Computed values

diffusion of germanium atoms along the Σ9 coincidence-site-lattice symmetric tilt boundary (221)[11̄0] in fcc copper by RPBE (remark: the same calculation in r2SCAN missed its lab check) => segregation energy from its most stable site in bulk Cu (negative if bound) -0.19 eV